Q: What does transition-state theory on rev-vdW-DF2//r2SCAN+rVV10 (no better than guessing on published processes) give for the initial uptake of RuO4 after the inhibitor CF3COOH (100 Pa; a full layer wherever it stays) on pristine Ru(0001) against a methylated amorphous SiO2 model of SiOCH bearing 2.8 Si-CH3 and 1.4 OH groups per nm² (precursor pressure at the surface 10 Pa) (remark: this method missed its lab check on sticking probabilities; first steps on ideal surfaces, not a film's selectivity; one patch of a glass that a learned potential made; the slab may have a lower form; this approach missed its lab check on selectivity)?
A: The log10(R_Ru(0001)/R_SiOCH) for uptake at 150 °C is -26.4.